| Crystal | Space group | System | Theory | Isomer shift against Ir metal (Ir) [mm/s] |
|---|---|---|---|---|
| IrPt9Rh2 | P4/mmm | 193Ir Mössbauer spectrum | DFT (r2SCAN) | -0.71 |